First-principles data

crystal	space group	system	functional	remark	formation energy [eV]
In3Al3P2As4	C222	Al_In^0 (next to 2 As and 2 P), 24-atom cell, chemical potentials of the pure elements	TM	doubtful: it includes the strain energy of another functional's geometry	-0.40
BiIn3Te6	-	Te_In^0 (6-fold site) in a sheet, 40-atom cell, chemical potentials of the pure elements	DFT-r2SCAN	-	1.86